Simulation summary

Task: estimate the GGA-PBEsol result for a neutral vacancy on the sulfur sublattice in CsBiSTe in R3m (28-atom supercell).
Answer: calculated maximum gap around the Fermi energy 0.915 eV and calculated gap between the highest occupied and lowest unoccupied levels 0.593 eV

Task: estimate the r2SCAN+SOC result for a chlorine atom occupying a selenium lattice site in Pd3Se4 in I41/amd (1 of 16 replaced).
Answer: density of states within about 0.4 eV of the Fermi energy 0.514 states/eV per atom